Calculated properties

GeO8SiW2 (Pmmm, no. 47), neutral W vacancy defect (v_W) (site 2 of 2), cell size N_atoms = 36 | GGA-PBE | electronic density of states near the Fermi level (within about 0.4 eV): 0.190 states/eV per atom
S2Se2TiZr (P-3m1, no. 164), neutral Zr vacancy defect (v_Zr), cell size N_atoms = 24 | PBE+D3(BJ) | electronic density of states near the Fermi level (within about 0.4 eV): 0.508 states/eV per atom
CHf2N5Zr4 (C2/m, no. 12) | WC | electronic density of states near the Fermi level (within about 0.4 eV): 0.290 states/eV per atom
ordered Sn0.3Ge0.7 (Cm, no. 8), Sb incorporated on the Sn sublattice (Sb_Sn) (next to 2 Ge and 2 Sn), 16.7% Sb doping | AM05 | electronic density of states near the Fermi level (within about 0.4 eV): 0.164 states/eV per atom
TaWS2Se2 (P3m1), Sb substituting for Se (next to 3 Ta), 25% Sb | DFT-LDA | electronic density of states near the Fermi level (within about 0.4 eV): 0.307 states/eV per atom
TaNbC2 (Pmm2), P substituting for C (next to 2 Nb and 4 Ta), 1 in 16 | GGA-PBE | electronic density of states near the Fermi level (within about 0.4 eV): 0.689 states/eV per atom
cesium iron selenide CsFeSe2 (Immm, no. 71), neutral Cs vacancy defect (v_Cs), cell size N_atoms = 32 | DFT-LDA | electronic density of states near the Fermi level (within about 0.4 eV): 0.673 states/eV per atom | net spin magnetisation per cell: 21.28 Bohr magnetons | highest spin magnetic moment among all atomic sites: 2.272 Bohr magnetons
AlB2-type vanadium diboride, P incorporated on the B sublattice (P_B), substituted fraction x = 1/16 | GGA-PBE | electronic density of states near the Fermi level (within about 0.4 eV): 0.474 states/eV per atom
PdAu intermetallic (Pm-3m, no. 221) | WC (remark: doubtful) | electronic density of states near the Fermi level (within about 0.4 eV): 0.641 states/eV per atom
CIY, N incorporated on the C sublattice (N_C) in a sheet, 25% N doping | r2SCAN meta-GGA | electronic density of states near the Fermi level (within about 0.4 eV): 0.170 states/eV per atom
LiBC5 (Amm2), neutral N interstitial, 28-atom cell | GGA-PBE | electronic density of states near the Fermi level (within about 0.4 eV): 0.109 states/eV per atom
FeCo2Ni intermetallic (P4/mmm, no. 123) | GGA-PBEsol | electronic density of states near the Fermi level (within about 0.4 eV): 0.982 states/eV per atom | G_Hill: 106.8 GPa | E_Hill: 277.6 GPa | elastic tensor component C11: 308.1 GPa | elastic tensor component C12: 199.2 GPa | elastic tensor component C13: 193.0 GPa
Hf2Ta2NbC5 (Cm), neutral C vacancy (next to 3 Hf and 3 Nb), 30-atom cell | r2SCAN meta-GGA | electronic density of states near the Fermi level (within about 0.4 eV): 0.230 states/eV per atom
hafnium tantalum carbide HfTa3C4 (Pm-3m, no. 221), neutral Hf-on-Ta antisite defect (Hf_Ta), cell size N_atoms = 32 | LAK (remark: doubtful) | electronic density of states near the Fermi level (within about 0.4 eV): 0.286 states/eV per atom
Nb2CN (Imm2), B substituting for C, 25% B | DFT-LDA | electronic density of states near the Fermi level (within about 0.4 eV): 0.603 states/eV per atom
NiTi2 intermetallic (Fm-3m, no. 225), neutral Ni-on-Ti antisite defect (Ni_Ti), cell size N_atoms = 24 | revTPSS | electronic density of states near the Fermi level (within about 0.4 eV): 1.403 states/eV per atom